Calculated properties

According to SCAN, BaSrNi2Pb6 (Amm2, No. 38) (remark: doubtful: it includes the strain energy of another functional's geometry) has an enthalpy of formation of -0.39 eV/atom.

According to DFT (r2SCAN), the point defect Pd_{Pt} in MgTiIrPt (I-4m2, No. 119) (site fraction 1/8) has a substitution energy of 0.69 eV.

At the DFT (r2SCAN) level, the neutral point defect Na_{Sn} in Na10SrSn12 (I-43m, No. 217) (46-atom supercell) shows a net spin magnetic moment per cell of 1 Bohr magnetons.

At the DFT (PBEsol) level, the (010) Cd2HgSe2Te surface (Imm2, No. 44) (d_slab = 11.1 Å) shows an electron affinity of 4.53 eV.

According to HISS, the (11-20) ordered Hg0.25Zn0.75Se surface (P3m1, No. 156) (d_slab = 10.1 Å) has an electron affinity of 3.88 eV.

According to SG4, CaZn2AlSn (F222) (remark: doubtful) has an electronic density of states near the Fermi level (within about 0.4 eV) of 0.263 states/eV per atom and a CaZn2Al2–CaZn2Sn2 mixing energy (I4/mmm endmembers as reference) of 0.293 meV atom⁻¹.

According to PBEsol+DMFT, Ti2VSe6 (C2/m, No. 12) has a largest paramagnetic-state d-shell local moment at long times of 1.077 Bohr magnetons, a maximum instantaneous local moment of a d shell of 2.028 Bohr magnetons and a quasiparticle mass enhancement of 1.779.

According to hybrid DFT (HSE06), Sb substituting for Si in PtGaSi (F-43m) (1 in 8) has an electronic density of states near the Fermi level (within about 0.4 eV) of 0.253 states/eV per atom.